DFT results

With r2SCAN, we obtain for Ga$_{9}$Ni$_{13}$ (C2/m) (relaxed using the r2SCAN functional, b the shortest axis and a the longest) a product ρλ of resistivity and mean free path (constant mean free path, from the conductivity's mean over directions) of 16.8 ×10⁻¹⁶ Ω m².
Calculations on an O atom (bonded to 2 Ga and 1 Zn; 2.97 Å from the defect) at interstitial H (charge -1; as H on metal; nearest metals Zn at 1.7 Å, Zn at 1.8 Å, Ga at 3.0 Å, Ga at 3.0 Å and Zn at 3.2 Å) in glassy InGaZnO$_{4}$ with r2SCAN (remark: not checked against measurements; a learned potential made the glass; usually not the lowest form at this charge; without the cell's charged background, about 0.2 eV higher per unit of positive charge; with the core hole its sign may differ) yield an initial-state O 1s binding-energy shift (relative to its element's mean in the defect-free film) of 0.41 eV and an initial-state O 1s binding-energy shift (relative to the same atom without the defect) of -0.02 eV.
Calculations on the etch step (*Si)2(*SiH)CH + HCl(g) → (*Si)(*SiH)CH2 + *SiCl (HCl breaking the C-Si back bond; C in place of the reacting Si atom) on Si(100)(2×1) with two H atoms per dimer (one on each Si) (1.18 nm² surface cell) with transition-state theory on HSE06-D3(BJ)//r2SCAN+rVV10 with a CCSD(T) cluster correction (remark: r2SCAN+rVV10 missed its lab check on barriers) yield a log10 of the rate of crossing the barrier in s⁻¹ (from the gas at 1 Torr, per free site, 25 °C) of -19.1, a log10 of the rate of crossing the barrier in s⁻¹ (from the gas at 1 Torr, per free site, 250 °C) of -9.6, a log10 of the rate of crossing the barrier in s⁻¹ (from the gas at 1 Torr, per free site, 600 °C) of -4.5, a log10 of the rate constant of crossing the barrier in s⁻¹ (from the adsorbed state, 25 °C) of -13.1 and a log10 of the rate constant of crossing the barrier in s⁻¹ (from the adsorbed state, 250 °C) of -2.3.
With a collision-limit estimate on PBE0-D3(BJ), we obtain for the gas-phase reaction In(dmap) → In + dmap (dmap: 1-dimethylamino-2-propoxo) (remark: not checked against measurements; spin-orbit coupling is treated only roughly) a log10 of an upper bound on the high-pressure rate constant in s⁻¹ (200 °C) of -21.5, a log10 of an upper bound on the high-pressure rate constant in s⁻¹ (300 °C) of -14.8 and a log10 of an upper bound on the high-pressure rate constant in s⁻¹ (400 °C) of -10.1.
With RPBE//rev-vdW-DF2, we obtain for the reaction CH2OH* → CH2* + OH* on Si-terminated CoSi2(111) an activation barrier from the adsorbed reactant of 0.46 eV.
Calculations on the gas-phase dissociation SiEtF3⁺ → SiF3 + C2H5⁺ with ωB97M-V//ωB97X-D3(BJ) (remark: not checked against measurements) yield a dissociation energy at 0 K of 1.43 eV.
Calculations on an Al–vacancy defect pair ($\mathrm{Al_{Hf}}$–$\mathrm{V_{O}}$) in hafnium zirconate (HfZrO$_{4}$) (Pc) (polar orthorhombic phase, Hf and Zr in alternate (001) planes, charge +2, spin 1/2, on the O site with 2 Hf and 2 Zr at a mean 2.19 Å, about C1 symmetry, nucleus: O with 2 Hf at 2.05 to 2.25 Å and 1 Zr at 2.10 Å, 2.62 Å from the atom with the most spin) with HSE06 yield a principal ¹⁷O hyperfine value (smallest in size) of -4.39 MHz, a principal ¹⁷O hyperfine value (middle in size) of -4.68 MHz, a principal ¹⁷O hyperfine value (largest in size) of -38.5 MHz and a core-polarization part of the isotropic ¹⁷O hyperfine coupling of 9.50 MHz.
Calculations on an In atom (with a share of the trapped electrons; neighbours O at 2.16, 2.16, 2.22 and 2.24 Å; nearest metal Ga at 2.92 Å; 2.13 Å from the defect) at an O vacancy (charge 0; the missing O was bonded to 1 In and 2 Ga; nearest metals Ga at 2.0 Å, In at 2.1 Å, Ga at 2.3 Å, In at 2.4 Å and In at 3.2 Å) in amorphous ternary oxide containing indium and gallium in a mole ratio of 2 to 1 with LAK on r2SCAN geometries (remark: such values missed their lab check, which had only other elements; a learned potential made the glass) yield a quadrupole coupling C_Q of ¹¹⁵In of -75 MHz and a field-gradient asymmetry η of 0.74.
Calculations on the Ga-As hydrolysis step in acidic wet etching of GaAs (modeled by the Ga(OH)$_{2}$(H$_{2}$O)-AsH$_{2}$ cluster) with aqueous H$_{3}$O⁺ (with 6 extra water molecules treated explicitly, 1 mol L⁻¹ etchant, via hydrolysis) with LC-ωPBE-D3(BJ)/SMD//B3LYP-D4 (remark: this method missed its lab check; includes the metal's uptake of water; the metal may hold too few waters) yield a Gibbs energy of the reactant complex relative to the separated reactants (25 °C) of -26.5 kJ/mol, a Gibbs energy of the first transition state relative to the separated reactants (3 H transfers, 25 °C) of 40.8 kJ/mol, a Gibbs energy of the intermediate relative to the separated reactants (with the bond whole and no new group other than water on the metal, 25 °C) of -6.8 kJ/mol and a Gibbs energy of the product complex relative to the separated reactants (25 °C) of -19.4 kJ/mol.
Calculations on Al replacing Ge in zinc-blende GeSi (F-43m) (ordered approximant, net defect charge -1 e, 1×10²⁶ defects/m³, e-ph scattering omitted) with r2SCAN + T-matrix and Boltzmann transport (remark: this method missed its lab check on dopants that give free carriers; the real, disordered material conducts heat much less well) yield a mean phonon-defect scattering rate from the force-constant change alone (0.5 THz) of 0.0027 ns⁻¹, a mean phonon-defect scattering rate from the force-constant change alone (1 THz) of 0.044 ns⁻¹, a mean phonon-defect scattering rate from the force-constant change alone (1.5 THz) of 0.24 ns⁻¹, a mean phonon-defect scattering rate from the force-constant change alone (2 THz) of 1.1 ns⁻¹, a mean phonon-defect scattering rate from the force-constant change alone (3 THz) of 23 ns⁻¹ and a mean phonon-defect scattering rate from the force-constant change alone (4 THz) of 17 ns⁻¹.
With CCSD(T)//ωB97X-D3(BJ), we obtain for gas-phase GaF$_{2}$ fragmenting into GaF and atomic fluorine (remark: not checked against measurements) a bond dissociation energy at 0 K of 2.89 eV.
With rev-vdW-DF2//r2SCAN+rVV10, we obtain for the ligand transfer F* + SiCl3(CH3) → Cl* + SiFCl2(CH3), which hands Cl to a top Al atom (originally bonded to 2 O and 2 F) on amorphous Al2O3 with 7.2 F per nm² (1.11 nm² cell) (remark: r2SCAN+rVV10 missed its lab check on barriers; one patch of a glass that a learned potential made; the barrier may be largely the molecule's release from another site; the surface is metastable, as it has a lower form) an activation barrier (from the adsorbed state) of 0.68 eV, a transition-state energy (relative to the separated reactants) of 0.07 eV, a reverse barrier (from the adsorbed products) of 0.69 eV and an overall barrier (largest rise from any state to a later one, desorption included) of 0.68 eV.
With r2SCAN, we obtain for a substitutional Ru atom in wolfram (W) (Pm-3n) (most stable of the symmetry-inequivalent sites) a Bader charge of Ru of -1.00 e, a magnetic moment of Ru of 0.0 μB, a relaxation volume of -2.8 Å³ and a shortest Ru-W distance of 2.81 Å.
Calculations on an O atom (in C2H8GaHfO3; bonded to H and Hf; accepting an H bond from O) of the adsorbed product of the step Hf-O-H* + GaMe3 → Hf-O-GaMe2* + CH4 (earlier: HfCl4 binds at O-H and loses Cl as HCl, then H2O replaces the grafted group's Cl with OH, releasing HCl (three times)) on α-cristobalite SiO2(101) with 4.9 single silanols per nm² (coverage 0.61 per nm²) with PBEsol ΔSCF on r2SCAN+rVV10 geometries (remark: not checked against measurements; the product may have lower forms) yield a core-level O 1s binding-energy shift (relative to O bonded to 2 H in gaseous H2O) of -2.13 eV.
Calculations on the gas-phase protolysis WOCl4 + N2H4 → WO(NH2NH)Cl3 + HCl with transition-state theory with Eckart tunneling on PW6B95-D3(BJ)//ωB97X-D3(BJ) (remark: the same calculation in ωB97M-V missed its lab check on rates; overstated, as the saddle lies below the reactants) yield a log10 of the rate constant in cm³ molecule⁻¹ s⁻¹ (100 °C, high-pressure limit) of -14.1, a log10 of the rate constant in cm³ molecule⁻¹ s⁻¹ (200 °C, high-pressure limit) of -14.2, a log10 of the rate constant in cm³ molecule⁻¹ s⁻¹ (300 °C, high-pressure limit) of -14.3 and a log10 of the rate constant in cm³ molecule⁻¹ s⁻¹ (400 °C, high-pressure limit) of -14.3.
With HSE06 on r2SCAN geometries, we obtain for an O atom (bonded to 1 Ga and 3 Zn at 1.89 to 2.03 Å) in amorphous 4:2:3 indium-gallium-zinc oxide (undefected host, quenched structure no. 2) (remark: such values missed their lab check; a learned potential made the glass) a quadrupole coupling C_Q of ¹⁷O of -1.87 MHz.